Computed values

We ran r2SCAN meta-GGA on monoclinic yttrium disulfide in P2₁/c and found that its cell volume per atom is 20.2 Å³/atom. When ScCoSn in Pnma (no spin) is calculated with r2SCAN meta-GGA, the cell volume per atom is 18.0 Å³/atom.